Computed values

Formula; Symmetry; Case; Functional; Remark; Surface energy γ [J/m2]
(111) CaB₆ surface; Pm-3m; -; r²SCAN; -; 2.09
(101) Zr₂ScSi₂ surface; P4/mbm; -; r²SCAN; -; 2.06
(101) Al₅Co₂Hf surface; I4/mmm; -; r²SCAN; -; 2.06
(010) In₂K₃Te₄ surface; P-1; -; r²SCAN; -; 0.17
(001) Co₂MgGe₂ surface; I4/mmm; ISPIN = 1; r²SCAN; -; 0.91
(2-1-13) AlCo₄Ge₃ surface; R3; -; GGA-PBEsol; -; 1.81
(20-21) TaN surface; P6₃/mmc; -; r²SCAN; -; 1.66
(110) Rh₃Ni surface; I4/mmm; -; GGA-PBEsol; -; 2.77
chalcopyrite ZnSnP2; I-42d; (111) surface; r²SCAN; may be polar; 0.96
(11-20) wurtzite MgSe surface; P6₃mc; -; r²SCAN+rVV10; -; 0.60
(31-1) AlLa₂Ge₂ surface; C2/c; -; r²SCAN+rVV10; -; 1.06
Co3PdN; Pm-3m; (100) surface; r²SCAN; -; 1.97